Computed values

## 3C-silicon carbide, P_i migration, charge state +1, unpaired electrons: 2
HSE06 results
remark: If the spin changes on the way, to 0 unpaired electrons, the barrier in HSE06 could be as low as 2.20 eV
barrier to long-range migration in three dimensions: 2.33 eV